* C8H18N2O4 (#12), at 4 GPa: evGW0@r2SCAN calculated direct band gap 8.199 eV